Calculated properties

Ag2CdSnSeS3 (No. 8), Ag self-interstitial; a hydrogen-like model (on r²SCAN+rVV10's band mass) (remark: a hydrogen-like estimate); donor level below the CBM (DD-RSH-CAM): 0.02 eV; min(E_T − E_V, E_C − E_T) for the deepest defect level in DD-RSH-CAM: 0.02 eV
AsIO5 (Cc), N on O's site; the study of a defect in DD-RSH-CAM (with r²SCAN's lattice and size correction); donor level below the CBM (DD-RSH-CAM): 3.35 eV; defect acceptor level above the VBM (DD-RSH-CAM): 3.19 eV; min(E_T − E_V, E_C − E_T) for the deepest defect level in DD-RSH-CAM: 2.25 eV
Sc2TiO5 (Cmc21), Ti vacancy; the study of a defect in DD-RSH-CAM (with r²SCAN's lattice and size correction); donor level below the CBM (DD-RSH-CAM): 4.49 eV; min(E_T − E_V, E_C − E_T) for the deepest defect level in DD-RSH-CAM: 3.17 eV
ordered GaAl2O5 (No. 58), N substitutional on O; the study of a defect in DD-RSH-CAM (with r²SCAN's lattice and size correction); donor level below the CBM (DD-RSH-CAM): 5.59 eV; defect acceptor level above the VBM (DD-RSH-CAM): 5.35 eV; min(E_T − E_V, E_C − E_T) for the deepest defect level in DD-RSH-CAM: 2.89 eV
ordered InAs0.75P0.25 (No. 25), vacancy on the In sublattice; a hydrogen-like model (on r²SCAN+rVV10's band mass) (remark: a hydrogen-like estimate); donor level below the CBM (DD-RSH-CAM): 0.00 eV; min(E_T − E_V, E_C − E_T) for the deepest defect level in DD-RSH-CAM: 0.00 eV
Zn3BeS4 (No. 160), Li substitutional on Zn; the study of a defect in DD-RSH-CAM (in r²SCAN's lattice); donor level below the CBM (DD-RSH-CAM): 3.98 eV; defect acceptor level above the VBM (DD-RSH-CAM): 0.62 eV; min(E_T − E_V, E_C − E_T) for the deepest defect level in DD-RSH-CAM: 0.62 eV
Te6O11Cl2 (Cmcm), Br on O's site; the study of a defect in DD-RSH-CAM (with r²SCAN+rVV10's lattice and size correction); donor level below the CBM (DD-RSH-CAM): 2.26 eV; defect acceptor level above the VBM (DD-RSH-CAM): 2.84 eV; min(E_T − E_V, E_C − E_T) for the deepest defect level in DD-RSH-CAM: 2.26 eV
β-GaSe (No. 194), F interstitial defect; the study of a defect in DD-RSH-CAM (in r²SCAN+rVV10's lattice); donor level below the CBM (DD-RSH-CAM): 1.12 eV; defect acceptor level above the VBM (DD-RSH-CAM): 1.07 eV; min(E_T − E_V, E_C − E_T) for the deepest defect level in DD-RSH-CAM: 1.07 eV
ordered Hg0.5Cd0.5Se0.5S0.5 (No. 160), vacancy on the Hg sublattice; the study of a defect in DD-RSH-CAM (with r²SCAN+rVV10's lattice and size correction); donor level below the CBM (DD-RSH-CAM): 0.48 eV; defect acceptor level above the VBM (DD-RSH-CAM): 0.64 eV; min(E_T − E_V, E_C − E_T) for the deepest defect level in DD-RSH-CAM: 0.45 eV
Ag3InGa2Se6 (No. 82), Mg interstitial defect; the study of a defect in DD-RSH-CAM (with r²SCAN+rVV10's lattice and size correction); donor level below the CBM (DD-RSH-CAM): 0.14 eV; min(E_T − E_V, E_C − E_T) for the deepest defect level in DD-RSH-CAM: 0.14 eV
ordered Hf0.25Zr0.75O2 (No. 1), Cl substitutional on O; the study of a defect in DD-RSH-CAM (on r²SCAN's structures); donor level below the CBM (DD-RSH-CAM): 0.83 eV; defect acceptor level above the VBM (DD-RSH-CAM): 5.71 eV; min(E_T − E_V, E_C − E_T) for the deepest defect level in DD-RSH-CAM: 0.83 eV
ε-InSe, Ga interstitial defect; a hydrogen-like model (on r²SCAN+rVV10's band mass) (remark: a hydrogen-like estimate); donor level below the CBM (DD-RSH-CAM): 0.02 eV; min(E_T − E_V, E_C − E_T) for the deepest defect level in DD-RSH-CAM: 0.02 eV
BiBr2F (Immm), interstitial P; the study of a defect in DD-RSH-CAM (with r²SCAN+rVV10's lattice and size correction); donor level below the CBM (DD-RSH-CAM): 1.61 eV; defect acceptor level above the VBM (DD-RSH-CAM): 2.67 eV; min(E_T − E_V, E_C − E_T) for the deepest defect level in DD-RSH-CAM: 1.61 eV
ordered ZnSe0.75S0.25 (No. 215), Br interstitial defect; the study of a defect in DD-RSH-CAM (with r²SCAN's lattice and size correction); donor level below the CBM (DD-RSH-CAM): 1.07 eV; defect acceptor level above the VBM (DD-RSH-CAM): 2.14 eV; min(E_T − E_V, E_C − E_T) for the deepest defect level in DD-RSH-CAM: 1.07 eV
GaAs, N interstitial defect; the study of a defect in DD-RSH-CAM (with r²SCAN's lattice and size correction); donor level below the CBM (DD-RSH-CAM): 1.18 eV; min(E_T − E_V, E_C − E_T) for the deepest defect level in DD-RSH-CAM: 0.60 eV
orthorhombic AgInS2, Al interstitial defect; a hydrogen-like model (on r²SCAN's band mass) (remark: a hydrogen-like estimate); donor level below the CBM (DD-RSH-CAM): 0.02 eV